Calculated properties

Crystal; Symmetry; Functional; G-modulus [GPa]; Elastic modulus (E) [GPa]
YFeRu intermetallic; Imma, orthorhombic; r2SCAN; 45; 120